DFT results

BiPdNbO5 (Pm) / r2SCAN+rVV10 / ΔEf: -1.77 eV/atom
NbOsSb (F-43m) / DFT (r2SCAN) / ΔEf: -0.39 eV/atom
PtBeSi3 (P3m1) / DFT (r2SCAN) / ΔEf: -0.18 eV/atom
Li2PdPt (P-6m2) / DFT (r2SCAN) / ΔEf: -0.53 eV/atom
HgCdSiTe4 (I-4) / r2SCAN+rVV10 / ΔEf: -0.24 eV/atom
GeP3 (R-3m) / DFT (r2SCAN) / ΔEf: 0.03 eV/atom
InZrS2 (R3m) / DFT (r2SCAN) / ΔEf: -1.30 eV/atom
TiTaC2 (R-3m) / DFT (r2SCAN) / ΔEf: -0.90 eV/atom